Simulation summary

corundum (aluminum(III) oxide), In-on-Al substitution, charge -1, spin 1/2, about C3 symmetry, nucleus: O with 3 Al at 1.82 to 1.93 Å and 1 In at 2.34 Å, 2.34 Å from the atom with the most spin, mean of 3 alike / r²SCAN on HSE06 geometries (remark: this charge is never the stable one) / ¹⁷O quadrupolar coupling constant CQ 2.32 MHz / integrated spin magnetization in the atom's Voronoi volume 0.023 electrons
α-quartz SiO2 (P3221), Hf on Si's site next to a vacancy of O, charge -1, spin 1/2, about C1 symmetry, nucleus: O with 2 Si at 1.59 to 1.68 Å, 3.87 Å from the atom with the most spin / r²SCAN on HSE06 geometries (remark: a lower, rearranged state exists) / ¹⁷O quadrupolar coupling constant CQ -4.61 MHz / integrated spin magnetization in the atom's Voronoi volume 0.025 electrons
monoclinic hafnium(IV) oxide, Co-on-Hf substitution, charge +1, spin 1, about C1 symmetry, nucleus: O with 1 Co at 1.89 Å and 3 Hf at 2.18 to 2.30 Å, 1.89 Å from the atom with the most spin / r²SCAN on HSE06 geometries (remark: a lower, rearranged state exists; the ground state is unsure) / ¹⁷O quadrupolar coupling constant CQ -6.12 MHz / integrated spin magnetization in the atom's Voronoi volume -0.024 electrons
wurtzite zinc monoxide (P63mc), defect pair of an O monovacancy and an O monovacancy, charge +1, spin 1/2, about C1 symmetry, nucleus: O with 4 Zn at 1.93 to 2.00 Å, 3.8 Å from the atom with the most spin / r²SCAN on HSE06 geometries (remark: this charge is never the stable one) / ¹⁷O quadrupolar coupling constant CQ -0.87 MHz / integrated spin magnetization in the atom's Voronoi volume 0.025 electrons
beta-gallium sesquioxide (C2/m), Cr-on-Ga substitution, charge +2, spin 1/2, on the Ga site with 4 O at a mean 1.84 Å, about Cs symmetry, nucleus: O with 1 Cr at 1.71 Å and 2 Ga at 1.92 to 2.13 Å, 1.71 Å from the atom with the most spin, mean of 2 alike / PBEsol on HSE06 geometries (remark: the sign means little, as η is near 1) / ¹⁷O quadrupolar coupling constant CQ 2.88 MHz
magnesium monoxide (Fm-3m), Mg monovacancy, charge 0, spin 1, about D4h symmetry, nucleus: O with 5 Mg at 2.01 to 2.06 Å, 3.05 Å from the atom with the most spin, mean of 4 alike / r²SCAN on HSE06 geometries (remark: HSE06, which gave the structure, may spread the hole too far; the sign means little, as η is near 1) / ¹⁷O quadrupolar coupling constant CQ 0.58 MHz
baddeleyite (zirconium(IV) oxide), Cu-on-Zr substitution, charge +2, spin 3/2, about C1 symmetry, nucleus: O with 3 Zr at 2.09 to 2.16 Å, 3.93 Å from the atom with the most spin / HSE06 (remark: a lower, rearranged state exists; the ground state is unsure; the sign means little, as η is near 1) / ¹⁷O quadrupolar coupling constant CQ -1.20 MHz / asymmetry parameter of the electric-field-gradient (EFG) tensor 0.95
indium gallium zinc oxide (P2/m), Hg-on-Ga substitution, Ga and Zn ordered in rows, charge 0, spin 1/2, about Cs symmetry, nucleus: O with 2 Zn at 1.94 Å, 1 Ga at 2.02 Å and 1 Hg at 2.20 Å, 2.72 Å from the atom with the most spin / r²SCAN on HSE06 geometries / ¹⁷O quadrupolar coupling constant CQ -2.67 MHz / integrated spin magnetization in the atom's Voronoi volume 0.124 electrons
hafnon (hafnium(IV) silicate), Si monovacancy, charge +1, spin 3/2, about Cs symmetry, nucleus: O with 1 Si at 1.63 Å and 2 Hf at 2.15 to 2.31 Å, 2.19 Å from the atom with the most spin / HSE06 (remark: this charge is never the stable one; a lower, rearranged state exists; the state is in doubt; the ground state is unsure; the sign means little, as η is near 1) / ¹⁷O quadrupolar coupling constant CQ -3.87 MHz / asymmetry parameter of the electric-field-gradient (EFG) tensor 0.96
rutile (titanium(IV) oxide), Cu-on-Ti substitution, charge +2, spin 5/2, about C1 symmetry, nucleus: O with 3 Ti at 1.91 to 2.03 Å, 3.51 Å from the atom with the most spin, mean of 2 alike / DD-PBE0 on HSE06 geometries (remark: a lower, rearranged state exists; the sign means little, as η is near 1) / ¹⁷O quadrupolar coupling constant CQ 1.19 MHz
tetragonal SrTiO3 (I4/mcm), Al on Ti's site, charge 0, spin 1/2, about C1 symmetry, nucleus: O with 2 Ti at 1.91 to 2.04 Å and 2 Sr at 2.65 to 2.73 Å, 2.72 Å from the atom with the most spin / r²SCAN on HSE06 geometries (remark: this charge is never the stable one; some of the distortion may be the host's own) / ¹⁷O quadrupolar coupling constant CQ -1.32 MHz / integrated spin magnetization in the atom's Voronoi volume 0.068 electrons